First-principles data

monoclinic Co3K2O6Rb2 (C2/m, no. 12)
functional: PBE+U
heat of formation: -1.50 eV atom⁻¹

monoclinic Ge2N4Si (P21/m, no. 11), at 4 GPa
functional: GGA-PBEsol
a-axis length: 7.823 Å
lattice constant b: 3.005 Å
lattice constant c: 7.856 Å
mass density: 4.739 g cm⁻³
average nearest-neighbor distance: 1.767 Å
shortest N–neighbor distance in the first coordination shell: 1.721 Å

monoclinic Al2LaO12Y5 (Cm, no. 8), +3.38% [001]/[010] shear strain
functional: GGA-PBEsol
calculated VBM–CBM gap: 4.32 eV

monoclinic S2SnSr (P21/c, no. 14)
functional: r2SCAN meta-GGA
mass density: 4.210 g cm⁻³
average nearest-neighbor distance: 2.701 Å
a-axis length: 5.978 Å
lattice constant b: 11.89 Å
lattice constant c: 6.027 Å
angle between the a and c axes of the conventional cell: 94.83 °